Relaxed structures from a DFT study of B at the Σ7 (111) twist grain boundary in fcc Cu

They can include metastable forms and reference structures, such as a clean host or a free molecule. Learned potentials proposed many of the starting structures, and made any amorphous part.

A periodic cell (BCu273), relaxed in r2SCAN with the first 42 atoms held:
274
Lattice="10.0342 5.7932 0 -10.0342 5.7932 0 0.9193 1.8469 27.0566" pbc="T T T"
Cu -2.649 2.04 0.041
Cu -4.966 2.892 0.038
Cu 1.723 2.892 0.038
Cu -0.711 3.716 0.015
Cu 5.978 3.716 0.015
Cu -7.898 6.226 0.034
Cu -1.209 6.226 0.034
Cu 5.481 6.226 0.034
Cu -5.994 7.833 0.041
Cu 0.696 7.833 0.041
Cu -1.621 8.685 0.038
Cu 2.634 9.509 0.015
Cu -0.296 1.278 0.087
Cu -3.052 4.601 0.088
Cu 3.637 4.601 0.088
Cu -5.489 5.315 0.107
Cu 1.201 5.315 0.107
Cu 7.89 5.315 0.107
Cu -3.64 7.071 0.087
Cu 3.049 7.071 0.087
Cu 0.293 10.394 0.088
Cu 1.228 2.668 24.914
Cu -2.705 5.989 24.91
Cu 3.984 5.988 24.91
Cu -4.551 7.746 24.891
Cu 2.138 7.746 24.891
Cu 8.828 7.746 24.891
Cu -2.117 8.461 24.914
Cu 4.572 8.461 24.914
Cu 0.64 11.782 24.91
Cu 3.565 3.552 24.982
Cu -0.69 4.374 24.962
Cu -5.063 5.232 24.956
Cu 1.626 5.232 24.956
Cu -6.964 6.836 24.963
Cu -0.274 6.836 24.963
Cu 6.415 6.836 24.963
Cu 0.22 9.345 24.982
Cu 6.91 9.345 24.982
Cu -4.034 10.167 24.962
Cu 2.655 10.167 24.962
Cu -1.718 11.024 24.956
Cu 2.633 1.787 2.115
Cu 0.25 2.634 2.108
Cu -2.139 3.438 2.106
Cu 4.552 3.436 2.105
Cu -4.522 4.267 2.132
Cu 2.168 4.266 2.131
Cu -6.94 5.099 2.112
Cu -0.251 5.099 2.112
Cu 6.44 5.099 2.112
Cu -9.316 5.944 2.127
Cu -2.626 5.944 2.13
Cu 4.064 5.945 2.125
Cu -5.021 6.752 2.131
Cu 1.666 6.751 2.129
Cu 8.357 6.753 2.128
Cu -0.713 7.58 2.118
Cu 5.977 7.582 2.116
Cu -3.094 8.427 2.109
Cu 3.594 8.427 2.108
Cu 1.205 9.229 2.104
Cu -1.177 10.06 2.132
Cu 1.201 1.519 4.175
Cu -1.187 2.345 4.175
Cu -3.575 3.168 4.179
Cu 3.116 3.163 4.176
Cu -5.97 4 4.177
Cu 0.721 3.999 4.178
Cu -1.671 4.823 4.179
Cu 5.019 4.823 4.171
Cu -4.057 5.652 4.188
Cu 2.632 5.652 4.18
Cu 9.32 5.655 4.181
Cu -6.449 6.476 4.18
Cu 0.238 6.476 4.18
Cu 6.93 6.48 4.176
Cu -2.146 7.312 4.182
Cu 4.543 7.314 4.174
Cu -4.531 8.134 4.176
Cu 2.154 8.135 4.171
Cu -0.232 8.958 4.179
Cu -2.624 9.793 4.179
Cu 1.672 10.615 4.172
Cu -0.232 1.243 6.234
Cu -2.623 2.068 6.237
Cu 1.677 2.891 6.237
Cu -0.715 3.723 6.243
Cu -3.104 4.547 6.244
Cu 3.585 4.544 6.23
Cu -5.492 5.374 6.246
Cu 1.196 5.375 6.239
Cu 7.885 5.379 6.238
Cu -7.883 6.198 6.232
Cu -1.194 6.203 6.243
Cu 5.497 6.204 6.227
Cu -3.581 7.032 6.244
Cu 3.107 7.033 6.228
Cu -5.969 7.853 6.238
Cu 0.716 7.857 6.237
Cu -1.672 8.687 6.244
Cu 5.019 8.688 6.236
Cu -4.06 9.514 6.235
Cu 2.626 9.513 6.233
Cu 0.234 10.343 6.232
Cu 0.241 2.623 8.302
Cu -2.15 3.446 8.309
Cu 4.535 3.438 8.293
Cu -4.539 4.264 8.308
Cu 2.151 4.264 8.293
Cu -6.927 5.094 8.299
Cu -0.234 5.104 8.307
Cu 6.453 5.103 8.291
Cu -2.629 5.926 8.301
Cu 4.06 5.926 8.275
Cu -5.014 6.752 8.31
Cu 1.671 6.759 8.29
Cu 8.375 6.763 8.292
Cu -7.405 7.568 8.291
Cu -0.719 7.581 8.308
Cu 5.978 7.582 8.289
Cu -3.113 8.413 8.307
Cu 3.577 8.413 8.288
Cu 1.179 9.246 8.287
Cu -1.202 10.067 8.302
Cu 0.716 11.722 8.289
Cu 1.182 1.514 10.35
Cu 3.09 3.128 10.347
Cu 5.02 4.816 10.324
Cu 2.621 5.643 10.322
Cu 6.971 6.485 10.338
Cu 4.537 7.311 10.318
Cu 2.117 8.172 10.331
Cu 1.673 10.628 10.349
Cu -1.189 2.357 10.376
Cu -3.585 3.147 10.38
Cu 0.723 4.001 10.372
Cu -1.661 4.831 10.36
Cu -4.059 5.629 10.361
Cu -6.437 6.463 10.37
Cu 0.254 6.49 10.377
Cu -2.168 7.312 10.358
Cu -4.556 8.137 10.38
Cu -0.263 8.958 10.372
Cu -2.637 9.796 10.371
Cu 4.058 9.781 10.369
Cu -0.711 11.435 10.352
Cu 3.577 4.449 12.341
Cu 5.591 6.239 12.319
Cu 3.006 7.092 12.305
Cu -3.048 4.505 12.408
Cu -7.887 6.259 12.387
Cu -1.2 6.261 12.391
Cu -3.635 6.974 12.404
Cu 9.754 6.982 12.4
Cu 4.982 8.69 12.448
Cu -4.039 9.515 12.444
Cu 2.64 9.567 12.448
Cu 0.293 10.311 12.402
Cu 1.613 2.879 12.455
Cu -0.694 3.75 12.453
Cu -5.473 5.343 12.459
Cu 7.926 5.342 12.458
Cu 1.194 5.358 12.453
Cu -5.979 7.837 12.47
Cu 0.684 7.879 12.471
Cu 7.43 7.867 12.473
Cu -1.727 8.682 12.457
B 4.054 5.961 13.523
Cu 0.27 1.616 14.65
Cu 2.624 2.352 14.599
Cu -1.743 3.243 14.589
Cu 0.669 4.046 14.578
Cu -3.656 4.947 14.639
Cu -5.495 6.578 14.589
Cu 1.174 6.564 14.597
Cu 7.906 6.58 14.594
Cu -3.07 7.421 14.643
Cu -0.71 8.168 14.597
Cu 5.979 8.198 14.606
Cu -5.07 9.027 14.597
Cu 1.596 9.045 14.588
Cu -2.621 9.848 14.576
Cu 4.037 9.88 14.576
Cu -0.302 10.732 14.644
Cu 2.99 4.831 14.733
Cu -1.226 5.662 14.659
Cu 5.573 5.683 14.743
Cu 3.56 7.475 14.701
Cu 2.119 11.457 14.661
Cu -0.281 2.974 16.678
Cu 2.1 3.76 16.717
Cu -2.187 4.618 16.692
Cu 4.517 4.618 16.734
Cu 0.235 5.442 16.674
Cu 6.956 5.446 16.718
Cu -6.456 5.468 16.678
Cu -4.078 6.301 16.686
Cu 2.605 6.286 16.723
Cu 9.307 6.289 16.698
Cu -8.379 7.097 16.701
Cu -1.68 7.101 16.69
Cu 5.001 7.116 16.727
Cu -5.994 7.943 16.681
Cu 0.706 7.931 16.678
Cu 7.381 7.929 16.681
Cu -3.604 8.786 16.67
Cu 3.073 8.802 16.698
Cu -1.206 9.574 16.675
Cu 5.461 9.588 16.669
Cu 1.164 10.416 16.7
Cu -3.132 3.524 18.747
Cu -0.738 4.355 18.745
Cu -5.033 5.187 18.743
Cu -0.254 6.834 18.745
Cu -4.558 7.673 18.743
Cu 8.813 7.663 18.75
Cu -2.17 8.493 18.741
Cu 1.16 2.692 18.763
Cu 3.558 3.524 18.767
Cu 5.959 4.355 18.764
Cu 1.653 5.18 18.761
Cu -2.647 6.011 18.75
Cu 4.042 6.011 18.777
Cu -6.947 6.843 18.752
Cu 6.434 6.835 18.764
Cu 2.132 7.672 18.756
Cu 4.516 8.501 18.757
Cu 0.223 9.315 18.753
Cu 2.61 10.162 18.758
Cu -1.676 10.969 18.764
Cu 0.698 11.802 18.762
Cu -1.696 3.254 20.812
Cu 0.697 4.088 20.816
Cu -3.602 4.912 20.815
Cu 3.086 4.911 20.83
Cu -1.216 5.735 20.812
Cu 5.475 5.734 20.827
Cu -5.518 6.571 20.809
Cu 1.17 6.571 20.815
Cu 7.86 6.567 20.817
Cu -3.127 7.395 20.805
Cu 3.562 7.397 20.818
Cu 10.246 7.391 20.815
Cu -7.434 8.224 20.823
Cu -0.741 8.222 20.813
Cu 5.948 8.224 20.82
Cu -5.039 9.046 20.82
Cu 1.654 9.05 20.818
Cu -2.643 9.878 20.817
Cu 4.046 9.885 20.814
Cu -0.253 10.701 20.825
Cu 2.13 11.533 20.82
Cu -0.247 2.995 22.864
Cu 2.134 3.825 22.894
Cu -2.164 4.628 22.885
Cu 4.526 4.626 22.892
Cu 0.216 5.474 22.879
Cu 6.908 5.471 22.882
Cu -4.091 6.303 22.864
Cu 2.598 6.303 22.87
Cu -8.386 7.112 22.872
Cu -1.696 7.111 22.868
Cu 4.995 7.111 22.874
Cu -6.01 7.954 22.884
Cu 0.681 7.956 22.883
Cu 7.371 7.955 22.884
Cu -3.59 8.786 22.865
Cu 3.101 8.789 22.867
Cu -1.208 9.616 22.891
Cu 5.482 9.619 22.89
Cu 1.184 10.421 22.891
Cu 3.564 11.268 22.879
Cu -0.747 12.094 22.869

A periodic cell (BCu272), relaxed in r2SCAN with the first 42 atoms held:
273
Lattice="10.0342 5.7932 0 -10.0342 5.7932 0 0.9193 1.8469 27.0566" pbc="T T T"
Cu -2.649 2.04 0.041
Cu -4.966 2.892 0.038
Cu 1.723 2.892 0.038
Cu -0.711 3.716 0.015
Cu 5.978 3.716 0.015
Cu -7.898 6.226 0.034
Cu -1.209 6.226 0.034
Cu 5.481 6.226 0.034
Cu -5.994 7.833 0.041
Cu 0.696 7.833 0.041
Cu -1.621 8.685 0.038
Cu 2.634 9.509 0.015
Cu -0.296 1.278 0.087
Cu -3.052 4.601 0.088
Cu 3.637 4.601 0.088
Cu -5.489 5.315 0.107
Cu 1.201 5.315 0.107
Cu 7.89 5.315 0.107
Cu -3.64 7.071 0.087
Cu 3.049 7.071 0.087
Cu 0.293 10.394 0.088
Cu 1.228 2.668 24.914
Cu -2.705 5.989 24.91
Cu 3.984 5.988 24.91
Cu -4.551 7.746 24.891
Cu 2.138 7.746 24.891
Cu 8.828 7.746 24.891
Cu -2.117 8.461 24.914
Cu 4.572 8.461 24.914
Cu 0.64 11.782 24.91
Cu 3.565 3.552 24.982
Cu -0.69 4.374 24.962
Cu -5.063 5.232 24.956
Cu 1.626 5.232 24.956
Cu -6.964 6.836 24.963
Cu -0.274 6.836 24.963
Cu 6.415 6.836 24.963
Cu 0.22 9.345 24.982
Cu 6.91 9.345 24.982
Cu -4.034 10.167 24.962
Cu 2.655 10.167 24.962
Cu -1.718 11.024 24.956
Cu 2.633 1.769 2.122
Cu 0.25 2.614 2.114
Cu -2.139 3.417 2.111
Cu 4.551 3.417 2.112
Cu -4.522 4.248 2.137
Cu 2.167 4.247 2.138
Cu -6.939 5.08 2.117
Cu -0.25 5.079 2.118
Cu 6.439 5.078 2.118
Cu -9.316 5.925 2.132
Cu -2.626 5.924 2.135
Cu 4.064 5.924 2.134
Cu -5.021 6.733 2.136
Cu 1.668 6.732 2.136
Cu 8.357 6.732 2.135
Cu -0.712 7.561 2.123
Cu 5.977 7.562 2.122
Cu -3.095 8.406 2.117
Cu 3.595 8.407 2.115
Cu 1.206 9.21 2.11
Cu -1.178 10.04 2.136
Cu 1.199 1.481 4.187
Cu -1.188 2.304 4.186
Cu -3.575 3.128 4.189
Cu 3.115 3.127 4.191
Cu -5.969 3.962 4.188
Cu 0.721 3.96 4.19
Cu -1.671 4.783 4.186
Cu 5.018 4.784 4.186
Cu -4.057 5.614 4.199
Cu 2.632 5.613 4.196
Cu 9.321 5.614 4.193
Cu -6.448 6.439 4.19
Cu 0.239 6.436 4.191
Cu 6.929 6.438 4.189
Cu -2.147 7.272 4.193
Cu 4.543 7.274 4.188
Cu -4.532 8.096 4.19
Cu 2.156 8.097 4.186
Cu -0.232 8.919 4.188
Cu -2.624 9.754 4.189
Cu 1.673 10.578 4.181
Cu -0.237 1.184 6.25
Cu -7.882 6.146 6.246
Cu 2.627 9.459 6.25
Cu 0.239 10.28 6.248
Cu 1.675 2.835 6.256
Cu -0.714 3.664 6.256
Cu -3.101 4.488 6.256
Cu 3.586 4.488 6.256
Cu -5.492 5.32 6.26
Cu 1.197 5.318 6.258
Cu 7.887 5.319 6.255
Cu -1.194 6.143 6.256
Cu 5.496 6.146 6.251
Cu -3.585 6.973 6.265
Cu 3.108 6.975 6.252
Cu -5.969 7.798 6.261
Cu 0.718 7.797 6.254
Cu 7.409 7.8 6.254
Cu -1.673 8.626 6.257
Cu 5.019 8.631 6.251
Cu -4.06 9.457 6.255
Cu 0.239 2.542 8.326
Cu -2.147 3.366 8.326
Cu 4.539 3.366 8.325
Cu -4.534 4.195 8.317
Cu 2.152 4.193 8.322
Cu -6.926 5.029 8.315
Cu -0.233 5.024 8.324
Cu 6.454 5.028 8.318
Cu -2.63 5.849 8.322
Cu 4.063 5.852 8.313
Cu 1.678 6.68 8.323
Cu 8.365 6.684 8.319
Cu -7.406 7.503 8.323
Cu -0.718 7.5 8.322
Cu 5.972 7.509 8.316
Cu -3.116 8.334 8.328
Cu 3.578 8.34 8.312
Cu 1.19 9.159 8.316
Cu -1.198 9.98 8.315
Cu 0.711 11.643 8.295
Cu -5.029 6.676 8.351
Cu 1.185 1.404 10.373
Cu -1.186 2.245 10.41
Cu -3.58 3.063 10.394
Cu 3.101 3.072 10.389
Cu 0.73 3.895 10.398
Cu -1.66 4.729 10.379
Cu 5.022 4.731 10.375
Cu -4.069 5.546 10.392
Cu 2.638 5.55 10.381
Cu 0.264 6.384 10.387
Cu 6.939 6.395 10.382
Cu -2.165 7.22 10.377
Cu 4.527 7.224 10.368
Cu -4.568 8.032 10.417
Cu 2.15 8.058 10.396
Cu -0.248 8.855 10.392
Cu -2.64 9.697 10.385
Cu 4.081 9.696 10.367
Cu 1.67 10.529 10.353
Cu -0.739 11.329 10.361
Cu -6.497 6.371 10.459
B -8.054 6.071 11.989
Cu -3.042 4.397 12.434
Cu 3.63 4.371 12.437
Cu -1.173 6.146 12.382
Cu 5.494 6.148 12.38
Cu 9.839 6.807 12.44
Cu -3.62 6.871 12.439
Cu 3.066 6.887 12.43
Cu 2.672 9.525 12.431
Cu 0.347 10.222 12.422
Cu 1.634 2.651 12.479
Cu -0.655 3.612 12.466
Cu 1.24 5.241 12.472
Cu -5.485 5.295 12.494
Cu 7.907 5.277 12.465
Cu -6.046 7.717 12.511
Cu 0.724 7.787 12.474
Cu 7.428 7.768 12.481
Cu -1.712 8.599 12.461
Cu 4.961 8.597 12.46
Cu -4.035 9.412 12.456
Cu -7.898 5.867 14.027
Cu 0.243 1.74 14.648
Cu 2.659 2.527 14.646
Cu -1.751 3.327 14.595
Cu 0.695 4.138 14.587
Cu -3.648 5.037 14.626
Cu 3.055 5.051 14.627
Cu -5.479 6.645 14.621
Cu 1.196 6.632 14.586
Cu 7.878 6.626 14.596
Cu -3.062 7.512 14.637
Cu 3.618 7.514 14.635
Cu -0.685 8.271 14.604
Cu 5.99 8.265 14.602
Cu -5.078 9.115 14.597
Cu 1.618 9.133 14.575
Cu -2.65 9.924 14.576
Cu 4.025 9.932 14.584
Cu -0.297 10.837 14.616
Cu -1.219 5.761 14.691
Cu 5.474 5.76 14.689
Cu -6.487 5.532 16.604
Cu -8.365 7.166 16.628
Cu 1.191 10.517 16.601
Cu -0.266 3.06 16.678
Cu 2.128 3.873 16.68
Cu -2.185 4.691 16.696
Cu 4.509 4.688 16.698
Cu 0.239 5.528 16.683
Cu 6.928 5.519 16.684
Cu -4.071 6.366 16.688
Cu 2.616 6.367 16.685
Cu 9.306 6.367 16.679
Cu -1.676 7.187 16.695
Cu 5.006 7.182 16.695
Cu -5.982 8.005 16.691
Cu 0.712 8.014 16.668
Cu 7.388 8.002 16.68
Cu -3.602 8.85 16.674
Cu 3.08 8.85 16.666
Cu -1.204 9.666 16.657
Cu 5.466 9.661 16.661
Cu 1.179 2.749 18.727
Cu -3.131 3.582 18.746
Cu -0.733 4.414 18.747
Cu 5.958 4.412 18.748
Cu -5.04 5.242 18.721
Cu 1.66 5.239 18.748
Cu -2.642 6.069 18.749
Cu -6.946 6.888 18.722
Cu -0.249 6.898 18.745
Cu 6.434 6.893 18.749
Cu -4.551 7.726 18.746
Cu 2.135 7.725 18.74
Cu 8.821 7.725 18.742
Cu -2.162 8.558 18.739
Cu 4.518 8.552 18.74
Cu 0.23 9.385 18.719
Cu 2.61 10.211 18.712
Cu -1.682 11.035 18.74
Cu 0.707 11.859 18.717
Cu 3.565 3.578 18.753
Cu 4.045 6.065 18.751
Cu -1.694 3.293 20.81
Cu 0.703 4.122 20.804
Cu 3.089 4.948 20.816
Cu -3.605 4.952 20.806
Cu -1.212 5.775 20.81
Cu 5.475 5.774 20.814
Cu -5.518 6.608 20.799
Cu 1.173 6.608 20.809
Cu 7.862 6.609 20.808
Cu -3.122 7.436 20.804
Cu 3.563 7.434 20.804
Cu 10.255 7.43 20.794
Cu -7.43 8.257 20.807
Cu -0.734 8.267 20.804
Cu 5.947 8.263 20.813
Cu -5.035 9.086 20.813
Cu 1.654 9.089 20.798
Cu -2.641 9.921 20.809
Cu 4.043 9.922 20.797
Cu -0.252 10.744 20.802
Cu 2.131 11.566 20.794
Cu -0.245 3.012 22.86
Cu 2.137 3.841 22.887
Cu -2.164 4.648 22.882
Cu 4.527 4.646 22.886
Cu 0.219 5.491 22.875
Cu 6.909 5.493 22.877
Cu -4.09 6.323 22.86
Cu 2.6 6.322 22.863
Cu -8.384 7.128 22.862
Cu -1.692 7.133 22.864
Cu 4.994 7.131 22.867
Cu -6.008 7.974 22.879
Cu 0.683 7.976 22.878
Cu 7.371 7.975 22.881
Cu -3.589 8.807 22.862
Cu 3.099 8.809 22.858
Cu -1.205 9.638 22.885
Cu 5.48 9.639 22.885
Cu 1.183 10.441 22.878
Cu 3.563 11.286 22.87
Cu -0.744 12.114 22.859

A periodic cell (BCu273), relaxed in r2SCAN with the first 42 atoms held:
274
Lattice="10.0342 5.7932 0 -10.0342 5.7932 0 0.9193 1.8469 27.0566" pbc="T T T"
Cu -2.649 2.04 0.041
Cu -4.966 2.892 0.038
Cu 1.723 2.892 0.038
Cu -0.711 3.716 0.015
Cu 5.978 3.716 0.015
Cu -7.898 6.226 0.034
Cu -1.209 6.226 0.034
Cu 5.481 6.226 0.034
Cu -5.994 7.833 0.041
Cu 0.696 7.833 0.041
Cu -1.621 8.685 0.038
Cu 2.634 9.509 0.015
Cu -0.296 1.278 0.087
Cu -3.052 4.601 0.088
Cu 3.637 4.601 0.088
Cu -5.489 5.315 0.107
Cu 1.201 5.315 0.107
Cu 7.89 5.315 0.107
Cu -3.64 7.071 0.087
Cu 3.049 7.071 0.087
Cu 0.293 10.394 0.088
Cu 1.228 2.668 24.914
Cu -2.705 5.989 24.91
Cu 3.984 5.988 24.91
Cu -4.551 7.746 24.891
Cu 2.138 7.746 24.891
Cu 8.828 7.746 24.891
Cu -2.117 8.461 24.914
Cu 4.572 8.461 24.914
Cu 0.64 11.782 24.91
Cu 3.565 3.552 24.982
Cu -0.69 4.374 24.962
Cu -5.063 5.232 24.956
Cu 1.626 5.232 24.956
Cu -6.964 6.836 24.963
Cu -0.274 6.836 24.963
Cu 6.415 6.836 24.963
Cu 0.22 9.345 24.982
Cu 6.91 9.345 24.982
Cu -4.034 10.167 24.962
Cu 2.655 10.167 24.962
Cu -1.718 11.024 24.956
Cu 2.631 1.778 2.118
Cu 0.249 2.624 2.11
Cu -2.141 3.427 2.106
Cu 4.549 3.425 2.105
Cu -4.524 4.256 2.132
Cu 2.166 4.257 2.133
Cu -6.943 5.088 2.112
Cu -0.252 5.088 2.114
Cu 6.437 5.089 2.11
Cu -9.318 5.935 2.127
Cu -2.628 5.933 2.129
Cu 4.06 5.934 2.128
Cu -5.023 6.74 2.13
Cu 1.666 6.741 2.132
Cu 8.355 6.742 2.13
Cu -0.714 7.57 2.119
Cu 5.975 7.572 2.116
Cu -3.096 8.415 2.109
Cu 3.593 8.416 2.108
Cu 1.204 9.219 2.107
Cu -1.178 10.049 2.131
Cu 1.195 1.5 4.179
Cu -1.191 2.324 4.175
Cu -3.579 3.146 4.178
Cu 3.111 3.144 4.179
Cu -5.974 3.979 4.178
Cu 0.717 3.98 4.182
Cu -1.675 4.802 4.179
Cu 5.014 4.801 4.172
Cu -4.061 5.63 4.187
Cu 2.628 5.631 4.187
Cu 9.318 5.633 4.182
Cu -6.452 6.454 4.177
Cu 0.236 6.456 4.184
Cu 6.925 6.457 4.177
Cu -2.149 7.29 4.18
Cu 4.538 7.292 4.176
Cu -4.535 8.112 4.175
Cu 2.152 8.115 4.176
Cu -0.234 8.938 4.181
Cu -2.628 9.771 4.174
Cu 1.668 10.597 4.173
Cu -0.243 1.211 6.238
Cu 1.67 2.864 6.244
Cu -0.721 3.691 6.242
Cu -3.11 4.514 6.243
Cu 3.579 4.513 6.237
Cu -5.498 5.342 6.244
Cu 1.191 5.345 6.25
Cu 7.88 5.345 6.234
Cu -7.886 6.174 6.234
Cu -1.198 6.172 6.243
Cu 5.488 6.172 6.229
Cu -3.586 6.997 6.241
Cu 3.1 7.003 6.237
Cu -5.974 7.82 6.237
Cu 0.714 7.827 6.246
Cu 7.403 7.827 6.237
Cu -1.677 8.655 6.238
Cu 5.012 8.656 6.237
Cu -4.066 9.481 6.231
Cu 2.618 9.488 6.235
Cu 0.234 10.311 6.238
Cu 0.229 2.581 8.304
Cu -2.162 3.398 8.306
Cu 4.528 3.39 8.291
Cu -4.546 4.224 8.308
Cu 2.146 4.227 8.311
Cu -6.932 5.064 8.299
Cu -0.243 5.06 8.308
Cu 6.442 5.057 8.284
Cu -2.634 5.881 8.3
Cu 4.048 5.885 8.281
Cu -5.018 6.709 8.309
Cu 1.669 6.717 8.313
Cu 8.355 6.716 8.297
Cu -7.409 7.538 8.302
Cu -0.725 7.542 8.307
Cu 5.96 7.539 8.292
Cu -3.118 8.366 8.296
Cu 3.56 8.383 8.287
Cu 1.178 9.203 8.308
Cu -1.203 10.023 8.293
Cu 0.717 11.685 8.286
Cu 4.993 4.752 10.312
Cu 6.916 6.418 10.345
Cu 4.481 7.282 10.309
Cu -2.639 9.731 10.341
Cu -0.697 11.389 10.325
Cu 1.184 1.477 10.352
Cu -1.211 2.287 10.377
Cu -3.603 3.089 10.378
Cu 3.091 3.096 10.375
Cu 0.713 3.952 10.374
Cu -1.677 4.761 10.353
Cu -4.064 5.579 10.366
Cu 2.622 5.591 10.37
Cu -6.436 6.43 10.373
Cu 0.241 6.434 10.375
Cu -2.175 7.251 10.354
Cu -4.548 8.084 10.382
Cu 2.116 8.108 10.38
Cu -0.267 8.909 10.381
Cu 4.052 9.748 10.369
Cu 1.679 10.579 10.354
Cu 5.319 6.174 12.278
Cu -0.703 3.667 12.433
Cu -3.063 4.424 12.406
Cu 3.585 4.424 12.413
Cu 8.003 5.27 12.359
Cu -7.876 6.206 12.384
Cu -1.215 6.175 12.371
Cu -3.634 6.911 12.423
Cu 2.989 6.94 12.412
Cu 9.796 6.929 12.405
Cu -1.74 8.606 12.448
Cu -4.042 9.494 12.434
Cu 0.317 10.238 12.412
Cu 1.617 2.842 12.468
Cu -5.479 5.303 12.464
Cu 1.178 5.307 12.463
Cu -5.968 7.811 12.472
Cu 0.675 7.818 12.477
Cu 7.405 7.772 12.474
Cu 4.951 8.628 12.452
Cu 2.658 9.483 12.452
B 6.73 6.157 13.616
Cu -2.67 10.039 14.544
Cu 0.412 1.688 14.632
Cu 2.686 2.437 14.601
Cu -1.755 3.358 14.592
Cu 0.637 4.111 14.568
Cu -3.639 5.003 14.623
Cu 2.922 4.958 14.628
Cu -5.471 6.599 14.587
Cu 1.145 6.62 14.587
Cu -3.066 7.542 14.627
Cu 3.554 7.483 14.644
Cu 6.018 8.094 14.595
Cu -0.718 8.288 14.606
Cu -5.084 9.061 14.594
Cu 1.616 9.073 14.588
Cu 4.086 9.866 14.573
Cu 5.214 5.676 14.73
Cu -1.241 5.776 14.682
Cu 8.177 6.731 14.736
Cu -0.209 10.784 14.662
Cu 2.195 11.487 14.677
Cu -0.272 3.002 16.657
Cu 2.102 3.805 16.673
Cu 4.464 4.629 16.741
Cu -2.176 4.679 16.701
Cu -6.417 5.481 16.685
Cu 0.229 5.488 16.675
Cu 6.91 5.533 16.673
Cu -4.053 6.35 16.677
Cu 2.606 6.324 16.679
Cu -8.333 7.127 16.71
Cu -1.682 7.177 16.694
Cu 4.983 7.155 16.724
Cu -5.977 7.96 16.689
Cu 0.701 7.977 16.676
Cu 7.399 7.997 16.724
Cu 3.092 8.821 16.677
Cu -3.603 8.854 16.66
Cu 5.496 9.614 16.65
Cu -1.223 9.653 16.664
Cu 1.198 10.441 16.711
Cu 9.373 6.323 16.765
Cu 1.171 2.72 18.746
Cu -0.728 4.382 18.744
Cu 5.956 4.395 18.748
Cu -5.012 5.218 18.741
Cu 1.661 5.208 18.741
Cu -0.25 6.868 18.744
Cu -4.546 7.707 18.74
Cu 2.137 7.701 18.739
Cu -2.168 8.535 18.741
Cu 0.219 9.349 18.749
Cu 3.552 3.541 18.768
Cu -3.122 3.565 18.761
Cu -2.635 6.05 18.751
Cu 4.039 6.041 18.765
Cu -6.93 6.859 18.762
Cu 6.432 6.873 18.764
Cu 8.826 7.698 18.769
Cu 4.527 8.536 18.752
Cu 2.627 10.179 18.755
Cu -1.691 11.009 18.753
Cu 0.723 11.824 18.787
Cu -1.69 3.276 20.82
Cu 0.704 4.107 20.809
Cu -3.594 4.936 20.819
Cu 3.088 4.93 20.821
Cu -1.208 5.755 20.811
Cu 5.476 5.756 20.821
Cu -5.509 6.593 20.811
Cu 1.176 6.591 20.805
Cu 7.862 6.589 20.822
Cu -3.122 7.418 20.805
Cu 3.566 7.419 20.809
Cu 10.256 7.413 20.818
Cu -7.432 8.238 20.823
Cu -0.738 8.243 20.812
Cu 5.952 8.247 20.823
Cu -5.035 9.069 20.815
Cu 1.655 9.068 20.812
Cu -2.643 9.901 20.814
Cu 4.055 9.906 20.815
Cu -0.257 10.722 20.823
Cu 2.14 11.545 20.829
Cu -0.243 3.005 22.866
Cu 2.138 3.835 22.891
Cu -2.16 4.64 22.887
Cu 4.527 4.638 22.889
Cu 0.221 5.484 22.876
Cu 6.909 5.482 22.881
Cu -4.087 6.315 22.865
Cu 2.6 6.314 22.863
Cu -8.383 7.12 22.874
Cu -1.693 7.122 22.867
Cu 4.995 7.122 22.872
Cu -6.006 7.966 22.883
Cu 0.683 7.965 22.88
Cu 7.372 7.966 22.887
Cu -3.589 8.797 22.864
Cu 3.102 8.799 22.863
Cu -1.207 9.626 22.891
Cu 5.485 9.63 22.892
Cu 1.183 10.43 22.889
Cu 3.568 11.278 22.882
Cu -0.745 12.105 22.869
